First-principles data

According to r2SCAN, an O atom (bonded to 1 In and 2 Ga; 3.73 Å from the defect) at interstitial H (charge -1; as a hydroxyl; nearest metals Ga at 2.4 Å, Zn at 2.5 Å, Ga at 2.7 Å, In at 2.9 Å and Zn at 3.0 Å) in low-density amorphous structure of InGaZnO$_4$ at 5.53 grams per cubic centimetre (remark: such values missed their lab check; a learned potential made the glass; metals trap two of the electrons, and in HSE06 such forms are almost never as stable as charge +1; includes a lasting rearrangement of the glass) has an oxygen-17 quadrupolar coupling C_Q of 3.97 MHz and an electric field gradient asymmetry parameter of 0.73.

According to ωB97M-V/SMD//B3LYP-D4, the Si–Si cleavage step in silicon wet etching by aqueous HF/acetic acid (cluster model Si(SiH$_3$)(OH)$_2$-SiH$_3$) (associative mechanism, 3 additional explicit waters, preformed etchant complex at 1 mol/L) (remark: this method missed its lab check) has a gas-phase electronic contribution to ΔG‡ at 25 °C of 65.3 kJ mol⁻¹, a continuum solvation term of the activation Gibbs energy ΔG‡ at 25 °C of -56.0 kJ mol⁻¹, a ZPE part of the Gibbs barrier (25 °C) of 2.1 kJ mol⁻¹, a ΔH$_{therm}$ contribution to ΔG‡(25 °C) of -1.0 kJ mol⁻¹ and a -TΔS term in the Gibbs free energy barrier at 25 °C of 56.3 kJ mol⁻¹.